Simulation summary

Within vdW-DF-cx, trigonal NbW3S3Se5 (P3m1, No. 156) is found to have a density of states within about 0.4 eV of the Fermi level of 0.240 states/eV per atom.

Within optB86b-vdW, tetragonal plutonium diselenide (P4/nmm, No. 129) (+1% (001) biaxial strain) is found to have a net magnetic moment of 1.64 μB per atom.

Within MACE-MPA-0 (machine-learned potential), tetragonal CaCoNiSi2 (P4_2/mmc, No. 131) is found to have a formation energy of -0.62 eV per atom.

LaPdMnGe2 (I-4m2) (spins 120° spiral) was studied in WC, where its net magnetic moment equals 0.00 μB per atom.

MgNi2B2 (I4/mmm) was studied in TM, where its formation energy equals -0.25 eV per atom.

Within r2SCAN+D3(BJ), trigonal TeAs2 (P-3m1, No. 164) ([1-100] axis strained uniaxially by +1.5%) is found to have a volume of 24.8 Å³ per atom.

CaPb3 (Pm-3m) (-3% biaxial strain in the (001) plane) was studied in PET-OMat-S (machine-learned potential), where its energy relative to the unstrained cell equals 4.750 meV/atom and its mean in-plane stress, positive in tension equals -0.951 GPa.

Na4UO5 (I4/m) (+1.5% uniaxial strain along [001]) was studied in HSE, where its calculated band gap equals 4.12 eV.